crystal  case  functional  remark  Pd 3d5/2 core-level binding energy relative to E$_F$ (calibrated against one experimental peak) [eV]  Pd 3d5/2 chemical shift referenced to the substrate's own Pd 3d5/2 line [eV]
bare Pd(111)  surface Pd atom (bonded to 9 Pd, and to Cl of the adsorbate; 0.1 Å above the adsorbate-free surface's top heavy atom; one of 6 alike) beside the adsorbed product of the step WCl5 → WCl4* + Cl*, coverage 0.95 per nm²  PBEsol ΔSCF on r2SCAN+rVV10 geometries  its lab check passed, but had no case like this; the product may have lower forms  334.93  -0.16